Relaxed structures from a DFT study of the aqueous cleavage of the Sn-O bond of Sn(OH)F2-OSn(OH)3 (a cluster model of SnO2) by HF2⁻; 3 further explicit waters

They can include metastable forms and fragments. Learned potentials proposed many of the starting structures.

The reactants' complex (4 F, 11 H, 8 O and 2 Sn atoms, charge -1, singlet), relaxed in B3LYP-D4 in a continuum of water:
25
pbc="F F F"
O -2.443 0.257 -1.514
Sn -0.556 -0.348 -1.762
O 0.094 -2.243 -1.903
O 0.901 1.028 -1.439
O -0.454 -0.732 0.35
Sn 0.953 -1.6 1.627
O 1.46 0.241 2.244
F -0.551 -2.338 2.677
F 2.226 -2.398 2.96
F -1.446 2.809 1.382
F -2.439 0.755 1.273
O 0.949 2.237 0.76
O 1.769 -2.683 0.195
O -0.601 -0.15 -3.782
H -2.635 0.442 -0.573
H 0.326 -2.465 -2.819
H 1.099 1.545 -2.237
H 2.219 0.247 2.851
H -1.964 1.799 1.343
H 0.919 1.791 -0.185
H 1.193 1.47 1.401
H 0.004 2.514 0.995
H 1.232 -2.599 -0.635
H -1.102 0.64 -4.04
H -1.154 -0.218 0.827

The products' complex (4 F, 11 H, 8 O and 2 Sn atoms, charge -1, singlet), relaxed in B3LYP-D4 in a continuum of water:
25
pbc="F F F"
O -1.239 -3.132 -1.208
Sn -0.133 -2.108 0.133
O 1.52 -3.257 -0.005
O 0.611 -0.898 -1.563
O 1.029 -0.71 1.324
Sn 0.263 2.816 -0.196
O -1.375 1.708 -0.744
F 1.493 1.451 -1.129
F 0.206 3.824 -1.933
F 1.921 3.826 0.322
F -0.867 4.238 0.672
O -0.898 -2.927 1.809
O 0.324 1.693 1.521
O -1.675 -0.583 0.225
H -2.137 -2.769 -1.264
H 1.986 -3.097 -0.84
H -0.023 -0.827 -2.297
H -1.528 1.718 -1.701
H 0.949 0.032 -1.378
H -0.424 -2.614 2.595
H 1.977 -0.725 1.112
H 0.739 0.294 1.393
H 0.829 2.125 2.227
H -1.519 0.366 -0.196
H -2.028 -0.446 1.12

An intermediate (4 F, 11 H, 8 O and 2 Sn atoms, charge -1, singlet), relaxed in B3LYP-D4 in a continuum of water:
25
pbc="F F F"
O -0.737 -2.792 -0.484
Sn 0.025 -1.26 0.624
O 1.788 -2.071 1.195
O 0.986 -0.531 -1.231
O 0.597 0.657 1.378
Sn 0.462 2.676 0.746
O -1.434 2.312 0.085
F 1.113 2.075 -1.089
F 0.463 4.575 0.115
F 2.366 2.859 1.328
F -0.154 3.223 2.572
O -0.973 -1.711 2.317
O -0.584 -1.778 -2.994
O -1.728 -0.194 -0.135
H -0.21 -3.596 -0.354
H 2.465 -1.939 0.513
H 0.495 -0.86 -2.036
H -2.1 2.702 0.673
H 1.048 0.461 -1.283
H -0.75 -1.085 3.024
H 1.346 0.538 1.986
H -0.735 -2.337 -2.188
H -0.146 -2.357 -3.636
H -1.932 -0.403 -1.062
H -1.673 0.836 -0.063

An intermediate (4 F, 11 H, 8 O and 2 Sn atoms, charge -1, singlet), relaxed in B3LYP-D4 in a continuum of water:
25
pbc="F F F"
O 2.399 -0.344 -1.429
Sn 0.451 -1.015 -1.095
O -0.346 0.892 -1.776
O -1.625 -1.381 -0.566
O 0.565 -0.107 0.824
Sn -0.724 1.166 1.945
O -1.048 2.245 0.22
F -1.866 2.401 3.046
F -0.313 0.074 3.583
F 3.329 0.35 0.639
F 0.907 2.272 2.33
O 1.033 -2.798 -0.358
O -2.298 -0.077 1.476
O 0.085 -1.641 -2.974
H 2.455 0.353 -2.103
H 0.266 1.407 -2.329
H -1.971 -0.872 0.28
H -1.967 2.548 0.145
H -2.247 -1.198 -1.29
H 1.174 -2.744 0.6
H -2.525 -0.666 2.214
H 2.977 0.067 -0.321
H 1.503 0.097 1.026
H 0.435 -2.536 -3.103
H -0.648 1.508 -0.984

The reactants' complex (4 F, 11 H, 8 O and 2 Sn atoms, charge -1, singlet), relaxed in B3LYP-D4 in a continuum of water:
25
pbc="F F F"
O 2.355 0.147 -0.958
Sn 0.537 -0.814 -0.72
O -0.46 0.935 -1.699
O -1.569 -1.544 -0.58
O 0.228 0.146 1.068
Sn -1.391 1.115 1.81
O -1.298 2.418 0.277
F -2.948 2.111 2.603
F -0.425 1.459 3.499
F 4.138 -0.951 -2.133
F 2.371 0.841 1.827
O 1.179 -2.545 0.11
O -2.479 -0.571 1.653
O 0.528 -1.501 -2.616
H 2.674 0.493 -0.103
H 0.125 1.408 -2.314
H -2.046 -1.241 0.257
H -2.081 2.99 0.217
H -2.127 -1.282 -1.331
H 1.245 -2.457 1.074
H -3.426 -0.43 1.815
H 3.374 -0.49 -1.62
H 1.393 0.544 1.542
H 0.9 -2.396 -2.647
H -0.799 1.614 -1.032

The reactants' complex (4 F, 11 H, 8 O and 2 Sn atoms, charge -1, singlet), relaxed in B3LYP-D4 in a continuum of water:
25
pbc="F F F"
O 0.859 -1.673 3.025
Sn -1.167 0.88 -1.685
O -0.22 -0.862 -2.067
O -0.644 1.862 -3.381
O -1.617 -0.042 0.213
Sn -0.46 -0.89 1.737
O 0.696 0.915 1.567
F -1.605 0.029 3.097
F -1.683 -2.473 1.695
F 3.222 -1.475 0.374
F 3.238 0.543 1.44
O -0.164 2.186 -0.523
O 0.686 -1.804 0.176
O -3.154 0.928 -1.872
H 0.359 -0.794 -2.844
H 0.41 -1.499 -0.75
H -1.042 1.449 -4.164
H 1.692 0.789 1.542
H 3.267 -0.465 0.909
H 0.442 1.485 0.768
H 0.428 2.756 -1.041
H 0.738 -1.302 3.913
H 1.683 -1.699 0.246
H -3.4 1.385 -2.693
H -2.565 -0.23 0.317

An intermediate (4 F, 11 H, 8 O and 2 Sn atoms, charge -1, singlet), relaxed in B3LYP-D4 in a continuum of water:
25
pbc="F F F"
O -1.318 2.079 1.5
Sn 0.295 1.048 0.828
O 0.589 2.117 -0.924
O 2.126 -0.198 0.408
O -0.73 -0.42 -0.09
Sn -0.593 -1.282 -1.883
O -0.151 0.637 -2.802
F -0.937 -3.132 -1.2
F -0.381 -2 -3.738
F 1.429 -1.569 -1.672
F -2.538 -0.983 -2.269
O 0.192 -0.343 2.614
O -1.937 -1.737 1.864
O 1.638 2.08 1.932
H -2.134 1.704 1.135
H 0.214 1.315 -2.09
H 1.992 -0.761 -0.405
H 0.486 0.599 -3.535
H 2.936 0.32 0.267
H 0.117 0.129 3.46
H -1.606 -1.339 1.009
H -1.797 -2.692 1.774
H -0.608 -0.943 2.541
H 1.229 2.894 2.265
H 1.487 2.477 -0.992
